Formula; Symmetry; Theory; Result
orthorhombic Y3Sc2In3; Immm, orthorhombic; r2SCAN meta-GGA; "ε_1 at 633 nm 0.11; absorptive part ε_2 of the complex permittivity for 633 nm light 22"
SrLaMnN4; P21/m; r2SCAN meta-GGA; bulk modulus K 71 GPa
trigonal AgNiAlF6; P-31c, trigonal; r2SCAN+U; "number of 4d electrons per silver atom in filled states 10; normalized first moment of the occupied Ag 4d projected density of states about the VBM -0.55 eV; number of 3d electrons per nickel atom in filled states 8.1; normalized first moment of the occupied Ni 3d projected density of states about the VBM -3.05 eV; number of 3p electrons per aluminum atom in filled states 0.5; normalized first moment of the occupied Al 3p projected density of states about the VBM -5.81 eV"
monoclinic Nb3Sb(PO4)6; Pc, monoclinic; r2SCAN meta-GGA; volume 14.0 Å^3/atom
CaAuGa2Al; Imm2; r2SCAN meta-GGA; "average QTAIM charge of Ca 1.43 e; average QTAIM charge of Au -1.86 e; average QTAIM charge of Ga -0.49 e; average QTAIM charge of Al 1.41 e"
Cd7ZnTe8; F-43m; GW (G0W0@r2SCAN); "Z(VBM) 0.77; QP weight at the CBM 0.80; computed energy gap including spin-orbit interaction 1.54 eV"
HfPtCu; Cmcm; r2SCAN meta-GGA; "free-carrier plasma energy without interband screening 4.81 eV; lowest principal unscreened plasma frequency 3.25 eV; energy of the lowest-lying plasmon 14.79 eV; Q_LSP (−ε′/ε″) at 633 nm 0.21; solar absorptance of an opaque sample 43 %; visible light transmittance of a 10 nm film 36 %"
Y3Se2S; P-3m1; r2SCAN meta-GGA; "average volume of yttrium atoms by Bader partitioning 15.9 Å3; average volume of selenium atoms by Bader partitioning 31.2 Å3; average volume of sulfur atoms by Bader partitioning 27.4 Å3"
tetragonal KTlH2Cl4; I422, tetragonal; HSE06 hybrid DFT; "computed minimum vertical gap between the valence and conduction bands 5.11 eV; computed energy gap including spin-orbit interaction 4.47 eV; computed direct band gap with SOC 4.58 eV"
tetragonal manganese borohydride; I41/acd, tetragonal; r2SCAN meta-GGA; "slope of E_g versus pressure -93.1 meV/GPa; computed ∂E_g/∂(ln V) 2.67 eV; computed hydrostatic deformation potential of the lowest direct gap (dE/d ln V) 2.67 eV; logarithmic volume derivative of the magnetic moment 0.07; inverse volume compressibility 28.7 GPa"
trigonal PdSb2O6; P-31m, trigonal; r2SCAN meta-GGA; average spin moment per Pd atom including induced moments 1.93 Bohr magnetons
Ti6WIn; R-3m; r2SCAN meta-GGA; formation energy -0.10 eV atom⁻¹
tetragonal Sr2Au4Ga3Sb; P-4m2, tetragonal; r2SCAN meta-GGA; "lightness (L*) 83; CIELAB a* -2; b* value 7; chroma C* 8"
triclinic C6H8CaN2O8S2; P-1, triclinic; r2SCAN+rVV10; "ΔE_hull 143 meV per atom; cohesive energy per atom 4.83 eV atom⁻¹; calculated density 1.99 g/cc"
monoclinic KMnSbSe3; P21/m, monoclinic; r2SCAN+rVV10; largest sphere-integrated spin magnetic moment 4.13 Bohr magnetons
monoclinic Ca3Au4In2; C2/m, monoclinic; r2SCAN meta-GGA; "reflectivity at 450 nm 57 %; reflectivity at 550 nm 61 %; reflectivity at 633 nm 54 %; reflectivity at 650 nm 55 %"